## tetragonal La8Rh5Co (I-4, no. 82), Pd dopant on a Rh site (Pd_Rh) (site 1 of 2), 1 in 10
BLYP results
remark: doubtful: it includes the strain energy of another functional's geometry
energy of substitution: -0.1 eV

## orthorhombic Ag2CdSiS4 (Pmn21, no. 31), Bi dopant on a Cd site (Bi_Cd), 1 in 4
HSE06 hybrid DFT results
energy of substitution: 2.2 eV

## tetragonal BeAg2SnSe4 (I-4, no. 82), (100) slab, 5.9 Å film
HSE06 hybrid DFT results
valence band maximum below the vacuum level: 5.6 eV

## FeGe2 (I4/mcm)
PBEsol+DMFT results
largest paramagnetic-state d-shell local moment at long times: 0.929 Bohr magnetons
max. d-shell μ_inst: 1.894 Bohr magnetons

## cubic dilithium sulfide, (110) slab, 16.1 Å film
r2SCAN meta-GGA results
E_surf: 0.6 J m-2

## Zr2C (P-3m1)
HSE06 hybrid DFT results
mean density of states in a window of roughly ±0.4 eV centred on EF: 0.513 states/eV per atom

## trigonal Co3Si2 (P-3m1, no. 164), (0001) slab, 9.3 Å film
GGA-PBEsol results
E_surf: 2.2 J m-2

## tetragonal Mg2MnRh3 (P4/mmm, no. 123)
GGA-PBEsol results
mean density of states in a window of roughly ±0.4 eV centred on EF: 0.745 states/eV per atom
maximum local spin moment: 3.237 Bohr magnetons

## trigonal Au3Ag3In2 (P3m1, no. 156), (11-20) slab, 7.4 Å film
HLE17 results
vacuum work function: 4.7 eV

## TaAu2Cu (P4mm), (110) surface, 4.1 Å film
MS-PBEl results
remark: doubtful: it includes the strain energy of another functional's geometry
E_surf: 1.6 J m-2

## hexagonal Cu3Zn (P63/mmc, no. 194)
GGA-PBEsol results
calculated E_gap: 0.0 eV

## Cd3ZnSe2Te2 (Pm), S substituting for Se (next to 3 Cd and 1 Zn), 1 in 8
GGA-PBEsol results
calculated widest gap in the density of states around EF: 0.428 eV
calculated gap between the highest occupied and lowest unoccupied levels: 0.428 eV

## CaSn2S5 (Pmmn), neutral Ca vacancy, 32-atom cell
RS-DDH results
calculated widest gap in the density of states around EF: 1.676 eV
calculated gap between the highest occupied and lowest unoccupied levels: 1.676 eV
net μ_spin per cell: 2 Bohr magnetons
maximum local spin moment: 0.355 Bohr magnetons

## monoclinic TaMo3Ge4Si4 (Pm, no. 6), neutral C interstitial defect (C_i), 24-atom cell, from the pure elements
r2SCAN meta-GGA results
formation enthalpy: 2.7 eV

## hexagonal Ba3ZrRu2O9 (P63/mmc, no. 194), Mn dopant on a Ru site (Mn_Ru), 1 in 4
r2SCAN+rVV10 results
spin polarisation in the vicinity of the Fermi level: -70.39 %
net μ_spin per cell: 1 Bohr magnetons
maximum local spin moment: 2.578 Bohr magnetons

## tetragonal BaV2P2 (I4/mmm, no. 139), Cr dopant on a vanadium site (Cr_V), 1 in 10
r2SCAN-L results
remark: doubtful: it includes the strain energy of another functional's geometry
energy of substitution: 0.6 eV